DFT results

* bare GaAs(110), surface As atom (bonded to 3 Ga, and to Zr of the adsorbate; 0.2 Å below the adsorbate-free surface's top heavy atom; one of 2 alike) beside intact adsorbed ZrCl4, coverage 0.74 per nm²: PBEsol ΔSCF on r²SCAN+rVV10 geometries (remark: its lab check passed, but had no case like this) arsenic 3d5/2 core-electron binding energy shift (ΔCEBE) from the same level in the substrate -0.11 eV